Computed values

Q: What does PBE+D3(BJ) give for a sheet of MgSn2O3 (C2/m) (1 layer)?
A: The EA is 2.48 eV.

Q: What does MS2 give for a two-dimensional crystal of ordered W<sub>0.5</sub>Mo<sub>0.5</sub>O<sub>3</sub> (Amm2, No. 38) (layer number N = 1) (remark: doubtful)?
A: The EA is 8.65 eV.

Task: estimate the HSEsol result for the (11-20) surface of ScTlSe2 (R-3m) (7.8 Å film).
Answer: EA 3.34 eV

Q: What does vdW-DF2 give for a rhombohedral cadmium metastannate(0001) slab (t<sub>film</sub> = 20.0 Å)?
A: The EA is 5.27 eV.

Task: estimate the DFT-LDA result for a two-dimensional crystal of MgAl<sub>2</sub>H<sub>8</sub> (magnesium aluminum hydride) (P-3m1, No. 164) (N = 2 layers).
Answer: EA 3.52 eV

Q: What does GGA-PBEsol give for an ordered In<sub>0.5</sub>Ga<sub>0.5</sub>Sb(11-20) slab (P3m1, No. 156) (t<sub>film</sub> = 6.7 Å)?
A: The EA is 4.45 eV.

Q: What does r²SCAN give for a Ba<sub>2</sub>CLi<sub>2</sub>S(11-20) slab (P-6m2, No. 187) (t<sub>film</sub> = 6.2 Å)?
A: The EA is 2.04 eV.

Q: What does HSE06@PBE give for the (100) surface of α-CdSO4 (Pmn21) (16.4 Å film)?
A: The EA is 4.38 eV.

Task: estimate the GGA-PBE result for an ordered InP<sub>0.8</sub>As<sub>0.2</sub>(11-20) slab (R3m, No. 160) (t<sub>film</sub> = 4.2 Å).
Answer: EA 3.58 eV

Q: What does PBE+D3(BJ) give for a two-dimensional crystal of Sb<sub>2</sub>S<sub>3</sub> (antimony sulfide)?
A: The EA is 4.28 eV.

Q: What does HSE give for a CFO<sub>3</sub>RbSr(11-20) slab (P-6m2, No. 187) (t<sub>film</sub> = 7.9 Å)?
A: The EA is 1.51 eV.

Q: What does GGA-PBEsol give for the (110) surface of chalcopyrite CuGaS2 (I-42d) (9.4 Å film)?
A: The EA is 4.08 eV.